DFT results

When Hg2CdZnO4 (I-42m, no. 121) is calculated with TASK, the calculated energy band gap is 0.00 eV.
When ZnCdSb2P2 (P1) is calculated with hybrid DFT (HSE06) (remark: doubtful: it includes the strain energy of another functional's geometry), the enthalpy of mixing ΔH_mix from the C2 end members CdSbP and ZnSbP is 7.707 meV per atom.
We ran DFT (PBEsol) on K2HOCl (P21/m, no. 11) (-1% strain applied along the [001] axis) and found that its static k value is 6.7.
We ran DFT (PBEsol) on KSnAs (R3m, no. 160) (remark: without LO-TO splitting) and found that its top zone-centre optical mode is 216 cm⁻¹.
When RbK4CuSb2 (R-3m, no. 166) is calculated with DFT (PBEsol) (remark: without LO-TO splitting), the top zone-centre optical mode is 241 cm⁻¹.
When Cd3In2GaP3Se3 (Cm, no. 8) ((010) biaxial strain, ε = -0.8%) is calculated with hybrid DFT (HSE06) (remark: without LO-TO splitting), the top zone-centre optical mode is 351 cm⁻¹.
When Ca2RhPt3 (R-3m, no. 166) (shear strain of +2.25% between the [1-100] and [0001] directions) is calculated with DFT (r2SCAN), the D(E) averaged from about 0.2 eV below to about 0.2 eV above E_F is 0.378 states/eV per atom, the E_strain is 1.883 meV per atom and the shear stress is 1.455 GPa.
When BiOF (bismuth oxyfluoride) (P3m1, no. 156) is calculated with HSE06+D3, the lowest zone-centre optic mode frequency (negative when imaginary) is 95.01 cm⁻¹.
We ran DFT (PBEsol) on ScCu5S (P4/mmm, no. 123) and found that its E_f is -0.02 eV per atom.
When TlIrTe2 (P-3m1, no. 164) is calculated with optB88-vdW, the lowest zone-centre optic mode frequency (negative when imaginary) is 36.37 cm⁻¹.
When CdGa4As4S (R3m, no. 160) (same cell size and shape as ZnGa4As4S) is calculated with HLE17, the calculated energy band gap is 0.92 eV.
When LuCo2Ge2 (I4/mmm, no. 139) is calculated with DFT (r2SCAN), the cell volume per atom is 15.0 Å3/atom.
When Lu3Zr (Pm-3m, no. 221) is calculated with MACE-MPA-0 (machine-learned potential), the E_f is 0.06 eV per atom.
We ran AM05 on CdGa2S3Se (P1, no. 1) and found that its calculated minimum direct energy gap is 1.904 eV.
We ran hybrid DFT (HSE06) on CuAsS (P-3m1, no. 164) (remark: without LO-TO splitting) and found that its top zone-centre optical mode is 451 cm⁻¹.
We ran DFT (PBEsol) on Sn5Si7 (P3m1, no. 156) and found that its polycrystalline shear modulus in the Voigt-Reuss-Hill approximation is 33.14 GPa, its Young's modulus (Voigt–Reuss–Hill average) is 84.51 GPa, its elastic stiffness c11 is 106.8 GPa, its elastic stiffness c12 is 43.68 GPa, its elastic stiffness c13 is 33.30 GPa and its elastic stiffness c33 is 130.1 GPa.